Calculated properties

## Pt/a-HfO₂ interface
DFT-r2SCAN results
remark: a learned potential made the glass; this method failed a lab check: effective work function on HfO₂
metal gate effective work function: 5.095 eV

## W₃Ta/a-ZrO₂ interface
DFT-r2SCAN results
remark: a learned potential made the glass; this method failed a lab check: effective work function on HfO₂
metal gate effective work function: 3.948 eV

## CuZr on amorphous SiO2
DFT-r2SCAN results
remark: a learned potential made the glass
metal gate effective work function: 3.770 eV
vacuum work function of the separated metal slab: 3.587 eV

## Sn₃Y/a-SiO₂ interface
DFT-r2SCAN results
remark: a learned potential made the glass
metal gate effective work function: 3.872 eV
vacuum work function of the separated metal slab: 3.867 eV
ideal work of separation with unrelaxed surfaces: 0.374 J/m²